DFT results

| crystal | symmetry | system | method | remark | result |
|---|---|---|---|---|---|
| 4H-SiC | - | Pt replacing Si (PtSi), on the hexagonal site of Si, net spin 3 μB at charge -1 and 2 μB at charge -2 | r2SCAN | such values missed their lab check | emission width at 0 K (hole capture at charge -2) 0.32 eV |
| alpha-Al2O3 | R-3c | Sb on Al's site, net spin 0 μB at charge +2 and 1 μB at charge +1 | HSE06 + one-dimensional multiphonon theory | one charge is never the lowest (negative U); from an extrapolated curve; other routes probably dominate; such values missed their lab check badly, and real capture can be far faster | direct multiphonon capture cross-section at 300 K (electron capture at charge +2) 2.9e-16 cm²; direct multiphonon capture cross-section at 150 K (electron capture at charge +2) 2.1e-16 cm²; direct multiphonon capture cross-section at 450 K (electron capture at charge +2) 6.8e-16 cm²; direct multiphonon capture coefficient at 300 K (electron capture at charge +2) 5.4e-09 cm³/s; activation energy of the capture cross-section near 300 K (electron capture at charge +2) 0.04 eV |
| Ti(CH3)(NH3)Cp2 adsorbed on N/Ti-terminated TiN(100) | - | - | rev-vdW-DF2 | this method missed its lab check | formation energy (against Ti(s), CH4(g), NH3(g) and H2(g)) 9.63 eV |
| the gas-phase abstraction CuCl + SiH3 → Cu + SiH3Cl | - | - | ωB97X-D3(BJ) | - | activation entropy at 298 K and 1 bar (from separated reactants, doublet path) -129.4 J/(mol K); zero-point contribution to the activation enthalpy (from separated reactants, doublet path) 8.7 kJ/mol |
| gas-phase abstraction Ir(EtCp)(chd) + OH → Ir(cyclo[C(CH2CH2)CHCHCHCH])(chd) + H2O | - | chd: 1,3-cyclohexadiene | transition-state theory with Eckart tunneling on r2SCAN-D4//ωB97X-D3(BJ) | not checked against measurements | log10 of the rate constant in cm³ molecule⁻¹ s⁻¹ (100 °C, high-pressure limit) -9.6; log10 of the rate constant in cm³ molecule⁻¹ s⁻¹ (200 °C, high-pressure limit) -10.2; log10 of the rate constant in cm³ molecule⁻¹ s⁻¹ (300 °C, high-pressure limit) -10.7; log10 of the rate constant in cm³ molecule⁻¹ s⁻¹ (400 °C, high-pressure limit) -11.1 |
| non-crystalline sp² BN | - | one Kr atom, at one cell's bottleneck, in a ring of 6 B and 6 N atoms, centred 1.77 Å from the nearest atom of the undisturbed glass, closest contact Kr to B 2.45 Å | r2SCAN on r2SCAN+rVV10 geometries | not checked against measurements; the glass is a bond-switching model | barrier to permeation (highest point of the easiest path through the glass, relative to the free gas) 6.31 eV; barrier to diffusion (highest point of the easiest path through the glass, relative to the lowest site) 6.40 eV |
| one Cs atom on free-standing pristine monolayer 1H-MoS2 | - | where it lands | r2SCAN+rVV10 | the spin state depends on the k-mesh | Hirshfeld moment of Cs 0.00 μB; net spin moment 1 μB |
| cleavage of fluorine from surface-bound SiH₂F, with SiH₂ and F both staying adsorbed, on Mo₃Si(110) terminated by silicon | - | - | harmonic transition-state theory on rev-vdW-DF2 | this method missed its lab check on barriers | log10 of the forward rate constant in s⁻¹ (200 °C) 8.8; log10 of the forward rate constant in s⁻¹ (300 °C) 9.4; log10 of the forward rate constant in s⁻¹ (400 °C) 9.9; log10 of the backward rate constant in s⁻¹ (300 °C, per site at unit coverages) 9.4 |
| monoclinic InGaZnO₄ | P2/m | pair made of Mg replacing Zn and a vacant Zn site (MgZn–VZn), Ga and Zn ordered in rows, charge -1, spin 1/2, about C1 symmetry, nucleus: O with 3 In at 2.09 to 2.10 Å, 3.08 Å from the atom with the most spin | HSE06 | this charge is never the stable one | isotropic ¹⁷O hyperfine coupling a -8.40 MHz; axial ¹⁷O hyperfine coupling b (A∥ = a + 2b) -5.75 MHz; quadrupole coupling eQVzz/h of ¹⁷O 3.55 MHz; field-gradient asymmetry η 0.16; net spin on the atom (in its Voronoi cell) 0.032 electrons; net s spin on the atom (in its PAW sphere) 0.001 electrons |
| reaction RuH2(PF3)4(g) + SiH3CH3(g) → RuSi(s) + 4 PF3(g) + 2 H2(g) + CH4(g) | - | - | CCSD(T) with measured sublimation enthalpies and rev-vdW-DF2's formation energy of the solid | - | reaction enthalpy at 298 K 0.63 eV |
| Pca2₁ ZrO₂ with 6.25% Y on cation sites, compensated by vacancies on 1.56% of O sites | - | (111) film at -1% biaxial strain, one quasi-random Zr30Y2O63 cell, single domain, axis 1 the long one and 3 along the polarization as counted from fluorite | r2SCAN+rVV10 | not checked against measurements | elastic constant C11 380 GPa; elastic constant C22 381 GPa; elastic constant C33 373 GPa; elastic constant C23 130 GPa; elastic constant C13 125 GPa; elastic constant C12 160 GPa |
| the gas-phase ion-pair formation e⁻ + TiClBr2 → TiBr2⁺ + Cl⁻ + e⁻ | - | - | ωB97M-V//ωB97X-D3(BJ) | not checked against measurements | thermochemical threshold energy at 0 K 8.83 eV |